| formula | space group | case | functional | remark | result |
|---|---|---|---|---|---|
| gas-phase dissociation Zr(vinyl)(OMe)3⁺ → Zr(vinyl)(OMe)2⁺ + OCH3 | - | - | ωB97M-V//ωB97X-D3(BJ) | not checked against measurements | 0 K dissociation energy 2.60 eV |
| gaseous RuO(C2H5)Cp(CO) | - | - | PW6B95-D3(BJ)//ωB97X-D3(BJ) | the singlet is spin-contaminated, so the true gap may be twice this | relative energy of the singlet (triplet taken as zero) 10.4 kJ mol⁻¹ |
| bare Ru(0001) | - | HfCl4 adsorbed on a full inhibitor layer of trimethoxy(propyl)silane (bound by Si(nPr)(OMe)3 → SiC6H15O3* + ½ H2; 1.9 per nm²), less one molecule per cell,, 1.57 nm² cell | r2SCAN+rVV10 | not checked against measurements | E_ads of the molecule (negative = bound) -3.30 eV |
| monoclinic ZrO2 of space group P21/c doped with Ta at a 3.12% cation-site fraction and N at a 1.56% anion-site fraction | - | stress-free, one quasi-random Zr31TaO63N cell | HSE | not checked against measurements | mean optical dielectric constant 4.59 |
| Si(100)-(2×1) with H-Si-Si-H surface dimers (one H per dimer atom) | - | reaction Mo(PhEt)2 → Mo(PhEt)* + PhEt (with further changes of bonds; Mo(PhEt)2 = bis(ethylbenzene)molybdenum), 1.18 nm² cell | HSE06-D3(BJ)//r2SCAN+rVV10 | r2SCAN+rVV10 missed its lab check on barriers; a lower path may exist; an electron probably moves on adsorption; crowded by its periodic images; from a constrained structure, not a true saddle | E_a from the adsorbed state 2.34 eV |
| the transition state of the gas-phase ligand exchange RuCp2 + AlCl3 → RuCpCl + AlCpCl2 | - | singlet path, step 1 of 2 | ωB97X-D3(BJ) | - | imaginary-mode wavenumber (magnitude) 142 cm-1; Hirshfeld charge of the first reactant fragment 0.39 e |
| gas-phase negative ion formation via e⁻ + BCl(NH2) → B(NH2) + Cl⁻ | - | - | CCSD(T)//ωB97X-D3(BJ) | not checked against measurements | thermodynamic energy threshold E_thr at 0 K 0.08 eV |
| the gas-phase ion-pair formation e⁻ + PdOCl → PdCl⁺ + O⁻ + e⁻ | - | - | CCSD(T)//ωB97X-D3(BJ) | not checked against measurements | thermodynamic energy threshold E_thr at 0 K 10.95 eV |
| rutile GeO2 | P42/mnm | Sn on Ge's site, neutral | r²SCAN | - | Sn displacement from the ideal lattice site 0.00 angstrom |
| F2 adsorption complex on OH-covered amorphous SiO2, with 4.1 OH groups/nm² | - | coverage 0.69 per nm², reacted: split into F (on Si) and OHF (with OH from the surface, unbound), 1 F-F bond opened | HSE06-D3//r2SCAN+rVV10 | the same calculation in r2SCAN+rVV10 missed its lab check; one small patch, and a learned potential made the glass; the surface is metastable, as it has a lower form; other products may be lower | adsorption energy of the reacted state relative to the gas-phase molecule (negative if exothermic) -1.95 eV |
| the reaction cyclo[CH(O)CH2CH2CHCHCH2CH2CH]* → cod* + O* on Rh(211) | - | cod: 1,5-cyclooctadiene | harmonic transition-state theory on optB88-vdW//rev-vdW-DF2 | the same calculation in rev-vdW-DF2 missed its lab check on barriers | log10(k_1/s⁻¹), forward step, T = 200 °C 5.7; log10(k_1/s⁻¹), forward step, T = 300 °C 7.1; log10(k_1/s⁻¹), forward step, T = 400 °C 8.1; log₁₀(k_−1/s⁻¹), reverse step, per site with θ = 1 for each reacting adsorbate, T = 300 °C -0.9 |
| Ru at an Ta site in a-Ta50C25N25 | - | mean over sites | RPBE on r2SCAN geometries | not checked against measurements; a learned potential made the glass; some hops end in hardly any well; sites were chosen for an easy hop of the host's atom | vacancy-mediated migration barrier into an adjacent Ta vacancy 0.80 eV; activation energy of the vacancy hop relative to that of Ta itself (difference in barriers minus vacancy binding) 0.12 eV |
| amorphous InGaZnO4 | - | Zn atom (neighbours O at 1.93, 1.99, 2.02 and 2.04 Å; H at 1.67 Å; nearest metal In at 2.95 Å; 1.67 Å from the defect) at interstitial H (charge 0; as H on metal; nearest metals Zn at 1.7 Å, In at 1.9 Å, Ga at 2.8 Å, Zn at 2.8 Å and In at 2.9 Å) | r²SCAN | a learned potential made the glass; the structure isn't a minimum in HSE06; this form is never the stable one in HSE06 | s-projected atomic spin population (PAW sphere) -0.008 electrons; on-site p spin magnetisation within the PAW radius -0.010 electrons; spin-up minus spin-down d occupation in the atom's PAW sphere 0.094 electrons |
| zircon-type HfSiO4 | - | complex formed by a missing O atom and a missing O atom, in its lowest form at each charge | HSE | its two charges lie on unlike sites or axes; not checked against measurements | E(+4/+2) - E_VBM 3.35 eV |
| gas-phase dissociative ionization e⁻ + ZnMe(dmae) → Zn(dmae)⁺ + CH3 + 2 e⁻ | - | dmae: 2-dimethylaminoethoxo | PBE0-D3(BJ)//ωB97X-D3(BJ) | not checked against measurements | thermodynamic energy threshold E_thr at 0 K 9.69 eV |
| Cu | Fm-3m | Ta-N pair (Ta on Cu's site and interstitial N), 108-site supercell, 4.11 Å apart, sharing 1 host neighbour, N beside 6 Cu | PBEsol on rescaled r2SCAN geometries | not checked against measurements; may not be converged with the k-mesh | binding energy (positive for attraction) 0.024 eV |